DFT results

Task: estimate the scalar-relativistic r²SCAN result for the F + Os system (two neutral atoms in free space) (lowest unrestricted SCF solution located).
Answer: net number of unpaired spins (0.5 Å apart) 3, net number of unpaired spins (0.6 Å apart) 3, net number of unpaired spins (0.7 Å apart) 1, net number of unpaired spins (0.8 Å apart) 1, net number of unpaired spins (0.9 Å apart) 1 and net number of unpaired spins (1 Å apart) 1

Task: estimate the transition-state theory on HSE06-D3(BJ)//r²SCAN+rVV10 result for the reaction O-H* + RuO4 → O-RuO3(OH)* at a full inhibitor layer of 1,2,4-triazole (bound by triazole + OH* → C2H2N3* + H2O; 3.4 per nm²) on non-crystalline SiO2 with 4.1 surface OH groups per square nanometer (1.45 nm² supercell, gas pressure 10 Pa) (remark: not checked against measurements; an unconfirmed saddle; its electronic state is in doubt; one patch of a glass that a learned potential made; the product can fall back, so it assumes a further step that takes 1 s; the slab has a lower form; with estimated vibrations).
Answer: log10 of the net rate per site in s⁻¹, ignoring competing reactions (150 °C) -33.6, log10 of the net rate per site in s⁻¹, ignoring competing reactions (250 °C) -29.5 and log10 of the net rate per site in s⁻¹, ignoring competing reactions (350 °C) -26.7

Q: What does r²SCAN+rVV10 give for polar orthorhombic (Pca21) ZrO2 with Ba on 3.12% of the cation sites and compensating vacancies on 1.56% of the O sites ((111) layer biaxially strained by +1%, one Zr31BaO63 quasirandom cell, no configurational averaging) (remark: not checked against measurements)?
A: The mean static permittivity (at fixed strain) is 26.3, the static permittivity normal to the film (at fixed strain) is 25.7, the mean optical permittivity is 5.02, the static permittivity along the long axis a (at fixed strain) is 22.5, the static permittivity along b (at fixed strain) is 27.6 and the static permittivity along the polar axis c (at fixed strain) is 28.9.

Q: What does RPBE ΔSCF on r²SCAN+rVV10 geometries give for a C atom (bonded to 3 H and S) of intact adsorbed MeSH on bare Cu(111) (coverage 1.14 per nm²) (remark: not checked against measurements)?
A: The core-level C 1s binding-energy shift (relative to C bonded to 3 H and S in gaseous MeSH, after adding the adsorbate-free surface's work function) is -1.60 eV.